Calculated properties

r²SCAN+D4 predicts that orthorhombic AlIn3O4Cl4 [Fmm2] (remark: doubtful: it includes the strain energy of another functional's geometry) has an energy relative to the composition-weighted average of InOCl and AlOCl in their Pmmn forms of 32.73 meV per atom.